Computed values

Crystal; Space group; Case; Method; Remark; Result
anti-K2NiF4-type Ca4Bi2O; -; -; BLYP; without LO-TO splitting; highest optical phonon frequency at Γ 283 1/cm
In4AlAs5; I-4m2; -; r²SCAN; -; direction-averaged hole mass m_h (harmonic mean) 0.087 m_0
tetragonal SiGe3O8; P-4, No. 81; -2.4% equibiaxial strain in (001); MACE-MPA-0 (machine-learned potential); -; lowest optical-branch frequency at the BZ center (negative for an imaginary mode) 43.52 1/cm
trigonal LuMn2Sb2; P-3m1, No. 164; -; PBEsol+DMFT; -; "maximum dynamically screened moment of a d shell in the paramagnetic state 3.561 μ_B; max. d-shell μ_inst 3.692 μ_B"
ZrSn3S7Se; P3m1; -; r2SCAN+D3(BJ); -; lowest optical-branch frequency at the BZ center (negative for an imaginary mode) 18.13 1/cm
orthorhombic SnPbGe2; Pmc21, No. 26; -0.8% equibiaxial strain in (001); PBEsol; without LO-TO splitting; highest optical phonon frequency at Γ 224 1/cm
orthorhombic Y3ZrN4; Cmmm, No. 65; -; r²SCAN; -; atomic volume 14 A^3/atom
hexagonal Ti2Al; P63/mmc, No. 194; -; LDA; -; heat of formation -0.3 eV atom⁻¹
orthorhombic CuInSb; Fmmm, No. 69; -; r²SCAN; -; atomic volume 21 A^3/atom
cubic Rb2AgAsF6; Fm-3m, No. 225; -; GW (G0W0 from PBE); -; calculated E_g 4.3 eV
monoclinic CsKSb2O4; C2, No. 5; -; optB86b-vdW; doubtful: it includes the strain energy of another functional's geometry; heat of formation -1.7 eV atom⁻¹
monoclinic Se2S; C2, No. 5; +1.2% equibiaxial strain in (010); PBEsol on HSE06 bands+SOC; -; "direction-averaged μ_e at 300 K 115.5 cm²/Vs; average electron mobility μ_e parallel to the strain plane at 300 K 136.7 cm²/Vs; out-of-plane component of the electron mobility μ_n under in-plane strain (300 K) 73.12 cm²/Vs; hole mobility at 300 K averaged over x, y and z 36.22 cm²/Vs; average hole mobility in the strained plane at 300 K 42.31 cm²/Vs; component of the hole mobility tensor normal to the strained plane at 300 K 24.02 cm²/Vs"
trigonal NiCu2; P-3m1, No. 164; uniaxial strain ε = +1.5% along [11-20]; PBEsol; -; "density of states within about 0.2 eV of the Fermi energy 0.597 states/eV per atom; mean Fermi speed 4.734 10⁵ m/s; ΔE vs. the undeformed cell 1.693 meV/atom; σ_uniaxial (tensile > 0) 3.062 GPa"
trigonal Mg2CdZn3O6; P3m1, No. 156; +1.6% equibiaxial strain in (10-10); PBEsol; -; lowest optical-branch frequency at the BZ center (negative for an imaginary mode) 55.06 1/cm
CrWMo2Pt8; I4/mmm; -; PBEsol; -; "Poisson's ratio (Voigt–Reuss–Hill average) 0.304; polycrystalline P-wave velocity 4.908 km/s; polycrystalline transverse sound velocity 2.603 km/s; θ_D from the mean sound velocity 353.4 K"
monoclinic Ti2Mo2C3; C2/m, No. 12; with the lattice vectors of Ti2Cr2C3; PBEsol; -; lowest optical-branch frequency at the BZ center (negative for an imaginary mode) 176.5 1/cm